First-principles data

We ran DD-PBE0 on HSE06 geometries on a nearest-neighbor Mn_Ga–H_i pair in wurtzite GaN in P63mc, No. 186 (charge 0, spin 5/2, about C3v symmetry, nucleus: N with 4 Ga at 1.99 to 2.00 Å and 1 Mn at 2.46 Å, 2.46 Å from the atom with the most spin) and found that its isotropic ¹⁴N hfcc is 5.25 MHz, its ¹⁴N anisotropic hyperfine constant b (A∥ = a + 2b) is 0.49 MHz, its ¹⁴N nuclear quadrupole coupling constant is 0.35 MHz and its net spin within the atom's Voronoi cell is 0.068 electrons.
When V_Si^0 in zirconium silicide (ZrSi2) in Cmcm, No. 63 is calculated with DFT (r2SCAN) (remark: not checked against measurements), the defect formation energy with the Si chemical potential set to bulk Si is 0.79 eV.
We ran DD-r²SCAN on Mo on Al's site in alpha-Al2O3 in R-3c (net spin 1 μB at charge -2 and 0 μB at charge -3) (remark: such values missed their lab check) and found that its vertical defect-to-conduction-band transition energy, initial charge -3 is 2.08 eV and its vertical transition energy for radiative hole capture, initial charge state -3 is 8.07 eV.
When a surface Ga atom (bonded to 3 O, and to N of the adsorbate; 0.3 Å below the adsorbate-free surface's top heavy atom) beside reacted SiH(NMe2)3 (split into C4H12N2Si (on Ga and O), H (on Ga) and C2H6N (on Ga)) on bare β-Ga2O3(010) (coverage 0.73 per nm²) is calculated with HSE06 ΔSCF on r²SCAN+rVV10 geometries (remark: its lab check passed, but had no case like this; the surface is metastable, as it has a lower form; its calibration, in a metal, may not carry over; other products may be lower), the BE(Ga 2p3/2) relative to E_vac of the surface prior to adsorption (single-line experimental calibration) is 1123.29 eV.
We ran PBEsol on r²SCAN+rVV10 geometries on free-standing wz-ZnO(10-10) (bulk space group P6_3mc, thickness of 6 cation layers) (2×1, no adsorbates, 1 In_Zn + 1 N_O / 34 Å², dopants mid-film) (remark: not checked against measurements) and found that its solution energy (taking up bixbyite In2O3 and NH3 and giving off wurtzite ZnO and H2O) is 1.807 eV per In and its absolute difference in vacuum-level step between the doped and undoped films is 0.01 eV.
We ran PBEsol ΔSCF on r²SCAN+rVV10 geometries on a Cl atom (bonded to Zr, and to 2 Hf of the surface) of intact adsorbed ZrCl4 on bare monoclinic HfO2(001) (coverage 0.95 per nm²) (remark: not checked against measurements; the surface is metastable, as it has a lower form; partly dissociated, with a bond stretched by over 18%; a bond of the surface opens) and found that its Cl 2p3/2 core-level shift (CLS) from the line of Cl bound to Zr in gas-phase ZrCl4 is -1.00 eV.
We ran LC-ωPBE-D3(BJ)/SMD//B3LYP-D4 on the aqueous reaction H2O2 + Mo(O)2(OH)(NHMo(O)2(OH)) → Mo(O)2(OH)(NH2) + Mo(O)2(OH)(OOH) (undissociated molecules at 1 mol/L in pure water, no explicit solvent) (remark: checked against only a few measurements) and found that its ΔG_rxn at 25 °C is -47.8 kJ mol⁻¹.
We ran DD-RSH-CAM on Re_Al in CuAu-I Ga0.5Al0.5As (ordered alloy) and found that its shortest Re–As bond length, q = -1 is 2.39 angstrom and its displacement of Re from the lattice site in charge state -1 is 0.11 angstrom.